β-silicon nitride, nitrogen–silicon divacancy (V_N–V_Si), 3-fold Si-coordinated N site, mean distance 1.74 Å, total magnetic moment 0 μB for q = -1 and 1 μB for q = -2, metastable configuration for q = -2
functional: r2SCAN meta-GGA
remark: one charge is never the lowest (negative U); one vibration describes it poorly; from an extrapolated curve; such values missed their lab check
Huang–Rhys factor in charge state -1, starting from the geometry of charge state -2: 18

alpha-quartz silica in P3₂21, No. 154, K interstitial defect (Kᵢ), total magnetic moment 0 μB for q = +1 and 1 μB for q = 0
functional: r2SCAN meta-GGA
remark: one charge is never the lowest (negative U); one vibration describes it poorly; from an extrapolated curve; such values missed their lab check
Huang–Rhys factor in charge state 0, starting from the geometry of charge state +1: 140

monoclinic HfO2 in P21/c, Ca on Hf's site, net spin 0 μB at charge 0 and 1 μB at charge -1, in a metastable form at charge -1
functional: HISS
remark: one charge is never the lowest (negative U); one vibration describes it poorly; from an extrapolated curve; such values missed their lab check
Huang–Rhys factor in charge state 0, starting from the geometry of charge state -1: 41

IGZO in P2/m, No. 10, H–O defect pair (Hᵢ–Oᵢ), ordered cation arrangement, net magnetization 0 μB (q = +1), 1 μB (q = 0), local-minimum rather than ground-state structure for q = +1
functional: HSE06 hybrid DFT
remark: a lower electronic state was found; one charge is never the lowest (negative U); one vibration describes it poorly; such values missed their lab check
Huang–Rhys factor in charge state +1, starting from the geometry of charge state 0: 67
effective phonon energy ħΩ in charge state +1, along the +1/0 configuration coordinate: 45 meV
effective phonon energy ħΩ in charge state 0, along the +1/0 configuration coordinate: 29 meV